| Formula | Case | Functional | Remark | Entropy of reaction at 298 K and 1 bar [J/(mol K)] | Reaction zero-point energy change ΔE_ZPE [kJ/mol] |
|---|---|---|---|---|---|
| gas-phase reaction between Ga(C2H5)3 and NH2 yielding Ga(C2H4)(C2H5)2 and NH3 by abstraction | - | ωB97X-D3(BJ) | - | -4.4 | 8.4 |
| the gas-phase abstraction Rh(EtCp)(chd) + OH → Rh(cyclo[C(CHCH3)CHCHCHCH])(chd) + H2O | chd: 1,3-cyclohexadiene | ωB97X-D3(BJ) | - | 25.1 | -4.8 |
| Si(OCH3)4 + Zn(C2H5)2 → Si(CH2CH3)(OCH3)3 + Zn(C2H5)(CH3O) (gas-phase ligand exchange) | - | ωB97X-D3(BJ) | - | 21.7 | -0.7 |
| the gas-phase protolysis SiH(N(CH3)2)3 + PH3 → CH3N(CH3)SiH(PH2)N(CH3)CH3 + HN(CH3)2 | - | ωB97X-D3(BJ) | - | 33.6 | 9.8 |
| TaI5 + CH3SH → Ta(CH3S)I4 + HI (gas-phase protonolysis) | - | ωB97X-D3(BJ) | - | -12.0 | -4.6 |
| SiH2I2 + Si2Cl6 → SiHI2SiCl3 + SiHCl3 (silylation, gas phase) | - | ωB97X-D3(BJ) | - | 6.9 | 1.1 |
| the gas-phase protolysis GeH4 + CH3C(O)OH → GeH3OC(CH3)(O) + H2 | - | ωB97X-D3(BJ) | - | -25.5 | -15.8 |
| gas-phase insertion reaction of SiHCl with GeCl4 giving GeCl3SiHCl2 | - | ωB97X-D3(BJ) | - | -151.3 | 10.6 |
| Mo(OH)Cl4 + H2O → Mo(OH)2Cl3 + HCl (gas-phase protonolysis) | - | ωB97X-D3(BJ) | - | -9.1 | -5.0 |
| W(OH)2Cl3 + H2O → W(OH)3Cl2 + HCl (gas-phase protonolysis) | - | ωB97X-D3(BJ) | - | -6.8 | -5.2 |
| gas-phase abstraction Sc(Me-amd)Cp2 + H → Sc(CH3NC(CH3)NCH2)Cp2 + H2 | Me-amd: N,N'-dimethylacetamidinate | ωB97X-D3(BJ) | - | 8.3 | -8.4 |
| the gas-phase protolysis TaI5 + PH3 → Ta(PH2)I4 + HI | - | ωB97X-D3(BJ) | - | 6.1 | -2.3 |
| the gas-phase ligand exchange TaH3I2 + BH3 → TaH4I + BH2I | - | ωB97X-D3(BJ) | - | 12.6 | -4.2 |
| the gas-phase protolysis SiH2(CH3)2 + H2 → SiH3CH3 + CH4 | - | ωB97X-D3(BJ) | - | 14.5 | 14.4 |
| the gas-phase protolysis WBr4I + HI → WBr3I2 + HBr | - | ωB97X-D3(BJ) | - | -5.3 | 1.7 |
| SiH2F2 + AlH3 → SiH3F + AlH2F (gas-phase ligand exchange) | - | ωB97X-D3(BJ) | - | 9.6 | 3.5 |
| WO2Cl2 + Ga(CH3)3 → WO2(CH3)Cl + Ga(CH3)2Cl (gas-phase ligand exchange) | - | ωB97X-D3(BJ) | - | 7.9 | 1.6 |
| SiCl(CH3)3 + GeH4 → SiH(CH3)3 + GeH3Cl (gas-phase ligand exchange) | - | ωB97X-D3(BJ) | - | 15.6 | 3.4 |
| Sn(C2H5)Cl3 + Zn(C2H5)2 → Sn(C2H5)2Cl2 + Zn(C2H5)Cl (gas-phase ligand exchange) | - | ωB97X-D3(BJ) | - | -18.6 | 3.5 |
| ReF6 + BH3 → ReHF5 + BH2F (gas-phase ligand exchange) | - | ωB97X-D3(BJ) | - | 36.6 | 7.7 |
| the gas-phase reaction Ru(dmbd)(CO)2 + Si(CH3)(OSiH3)3 → Ru(Si(OSiH3)3)(dmbd)(CH3)(CO)2 | second reactant: a molecular model of a methyl; surface modeled: a low-k organosilicate; dmbd: 2,3-dimethylbutadiene | ωB97X-D3(BJ) | the pair has a much lower bound form, so the molecule may stay on the site instead | -219.6 | 8.2 |
| the gas-phase protolysis Pt(CH3)3Cp + CH3OH → Pt(CH3O)(CH3)3 + CpH | - | ωB97X-D3(BJ) | - | 14.0 | -3.3 |
| the gas-phase oxidative addition PtCl2(CO) + PH3 → PtH(PH2)Cl2(CO) | - | ωB97X-D3(BJ) | a species has a lower, rearranged form; the bond is only partly broken in the product | -149.4 | 8.5 |
| the gas-phase ligand exchange TaHF4 + SiH4 → TaH2F3 + SiH3F | - | ωB97X-D3(BJ) | - | 13.8 | 3.2 |
| TaH2Br3 + BH3 → TaH3Br2 + BH2Br (gas-phase ligand exchange) | - | ωB97X-D3(BJ) | - | 27.5 | -1.7 |
| HfHI3 + BH3 → HfH2I2 + BH2I (gas-phase ligand exchange) | - | ωB97X-D3(BJ) | - | 27.1 | -2.1 |
| gas-phase insertion reaction of GeH2 with Ta(CH3)3Cl2 giving Ta(GeH2CH3)(CH3)2Cl2 | - | ωB97X-D3(BJ) | - | -148.7 | 15.9 |
| gas-phase reaction between Ta(CH3)3Cl2 and SiCl3 yielding Ta(CH3)3Cl and SiCl4 by abstraction | - | ωB97X-D3(BJ) | - | 8.6 | -5.2 |
| Si(CH3)3(N(CH3)2) + GeH4 → SiH(CH3)2(N(CH3)2) + GeH3CH3 (gas phase, ligand exchange) | - | ωB97X-D3(BJ) | - | 22.2 | 3.6 |
| Ta(CH3)3Cl2 + Zn(C2H5)2 → Ta(C2H5)(CH3)3Cl + Zn(C2H5)Cl (gas-phase ligand exchange) | - | ωB97X-D3(BJ) | - | 14.7 | -0.9 |
| the gas-phase ligand exchange TiHF3 + BH3 → TiH2F2 + BH2F | - | ωB97X-D3(BJ) | - | 17.5 | -0.9 |
| gas-phase protolysis Pt(CH3)3Cp + HI → Pt(CH3)2CpI + CH4 | - | ωB97X-D3(BJ) | - | -23.1 | 10.0 |